formula  system  method  remark  result
reaction SiBr* + H* → HBr* + Si* on Si-terminated TiSi(210) (axes b < c < a)  -  optB88-vdW//rev-vdW-DF2  not checked against measurements  reaction energy at infinite separation of the adsorbed species 1.07 eV
splitting of chemisorbed SiF2CH3 into adsorbed SiFCH3 and a fluorine adatom on Si-terminated MoSi2(112) with the tetragonal structure  -  r2SCAN+rVV10//rev-vdW-DF2  not checked against measurements  reaction energy at infinite separation of the adsorbed species -0.16 eV
amorphous Si46N32C26H28 (SiCN:H, [H] = 21 at.%)  reaction Si-C + NH3 → Si-NH2 + H-C of one molecule with one Si-C bond, minimum from a search over such bonds  PBE0-D3(BJ) on r2SCAN+rVV10 geometries  the same calculation in r2SCAN+rVV10 missed its lab check on reaction energies; the glass is a bond-switching model; this glass's gap and easiest reactions may be those of defects  energy of reaction from the separated gas molecule and glass, negative when energetically favored -1.18 eV
loss of one O atom from adsorbed MoO2I to the Mo(321) surface, leaving MoOI* and O*  -  rev-vdW-DF2  this method puts whole depositions too far uphill  reaction energy at infinite separation of the adsorbed species -0.78 eV
Langmuir–Hinshelwood step F* + NH3* → NH2* + HF* over silicon-terminated C49-TiSi2(021) (a < c < b cell)  -  r2SCAN+rVV10//rev-vdW-DF2  not checked against measurements  reaction energy at infinite separation of the adsorbed species 0.51 eV
formation of CH2N* and H* from CH2NH* on the Mo/N-terminated β-Mo2N(001) slab  -  RPBE//rev-vdW-DF2  not checked against measurements  reaction energy at infinite separation of the adsorbed species -0.03 eV
dissociation of adsorbed CH2CC to adsorbed CH2 and C2 on N-terminated ε-TaN(10-11)  -  rev-vdW-DF2  not checked against measurements  reaction energy at infinite separation of the adsorbed species 0.00 eV
(101) surface of α-cristobalite SiO2 with an areal chlorine density of 4.9 nm⁻²  reaction Ru(tmm)(CO)3 → Ru(tmm)(CO)2* + CO (Ru(tmm)(CO)3 = tricarbonyl(trimethylenemethane)ruthenium), slab cell with a surface area of 1.63 nm²  r2SCAN+rVV10  not checked against measurements  reaction energy before product desorption, relative to the separated reactants 1.16 eV; reaction energy including product desorption, relative to the separated reactants 1.33 eV; energy of desorption of the volatile product 0.18 eV
step in which adsorbed CH2 and adsorbed O react to give adsorbed CH and adsorbed OH on W(110)  -  r2SCAN+rVV10//rev-vdW-DF2  not checked against measurements  reaction energy at infinite separation of the adsorbed species 0.33 eV
elementary step HCO* → CH* + O* on CH-precovered Ir(111) (5.8 CH/nm²)  lateral cell area: 1.03 nm²  RPBE//rev-vdW-DF2  not checked against measurements  reaction energy at infinite separation of the adsorbed species 0.36 eV
step in which adsorbed CH2C(CH2)CH2O and adsorbed O react to give adsorbed CH2C(CH)CH2O and adsorbed OH on Ru(10-15)  -  r2SCAN+rVV10//rev-vdW-DF2  not checked against measurements  reaction energy at infinite separation of the adsorbed species 0.28 eV
loss of one H atom from adsorbed COOH to the Co(0001) surface, leaving CO2* and H*  -  r2SCAN+rVV10//rev-vdW-DF2  not checked against measurements  reaction energy at infinite separation of the adsorbed species -0.12 eV